Ag<sub>3</sub>Ti<sub>3</sub>S<sub>8</sub> (R-3m) by DFT (r2SCAN) => average QTAIM atomic volume of Ag 19.9 Å^3, average QTAIM atomic volume of Ti 9.0 Å^3, average QTAIM atomic volume of S 24.3 Å^3
hexagonal MnCoSi by DFT (r2SCAN) => average QTAIM atomic volume of Mn 10.0 Å^3, average QTAIM atomic volume of Co 12.3 Å^3, average QTAIM atomic volume of Si 12.5 Å^3
Ta<sub>2</sub>Tc (I4/mmm) by DFT (r2SCAN) => average QTAIM atomic volume of Ta 15.7 Å^3, average QTAIM atomic volume of Tc 18.4 Å^3
Mn<sub>2</sub>CrGa (P4/mmm) by DFT (r2SCAN) => average QTAIM atomic volume of Mn 13.8 Å^3, average QTAIM atomic volume of Cr 13.5 Å^3, average QTAIM atomic volume of Ga 17.0 Å^3
SnN<sub>2</sub>Te<sub>2</sub> (C2/m) by r²SCAN+rVV10 => average QTAIM atomic volume of Sn 20.2 Å^3, average QTAIM atomic volume of N 19.9 Å^3, average QTAIM atomic volume of Te 42.9 Å^3
Ba<sub>3</sub>NiRuSbO<sub>9</sub> (P-3m1) by r²SCAN+U => average QTAIM atomic volume of Ba 22.1 Å^3, average QTAIM atomic volume of Ni 8.7 Å^3, average QTAIM atomic volume of Ru 9.8 Å^3, average QTAIM atomic volume of Sb 8.8 Å^3, average QTAIM atomic volume of O 12.8 Å^3
Y4Sb3Se (Cmmm) by r²SCAN+rVV10 => average QTAIM atomic volume of Y 16.7 Å^3, average QTAIM atomic volume of Sb 41.2 Å^3, average QTAIM atomic volume of Se 34.8 Å^3
Ta<sub>3</sub>Mo<sub>7</sub> (C2/m) by DFT (r2SCAN) => average QTAIM atomic volume of Ta 15.1 Å^3, average QTAIM atomic volume of Mo 16.7 Å^3
RuSbP (P2<sub>1</sub>/c) by DFT (r2SCAN) => average QTAIM atomic volume of Ru 16.6 Å^3, average QTAIM atomic volume of Sb 22.2 Å^3, average QTAIM atomic volume of P 17.2 Å^3
CaCoBN (P4/nmm) by DFT (r2SCAN) => average QTAIM atomic volume of Ca 11.5 Å^3, average QTAIM atomic volume of Co 12.6 Å^3, average QTAIM atomic volume of B 6.9 Å^3, average QTAIM atomic volume of N 16.1 Å^3
Y<sub>6</sub>GeTe<sub>3</sub>S<sub>2</sub> (C2/m) by r²SCAN+rVV10 => average QTAIM atomic volume of Y 16.4 Å^3, average QTAIM atomic volume of Ge 34.3 Å^3, average QTAIM atomic volume of Te 39.2 Å^3, average QTAIM atomic volume of S 28.5 Å^3
Ca5P3F (P63/mcm) by DFT (r2SCAN) => average QTAIM atomic volume of Ca 13.8 Å^3, average QTAIM atomic volume of P 35.8 Å^3, average QTAIM atomic volume of F 14.9 Å^3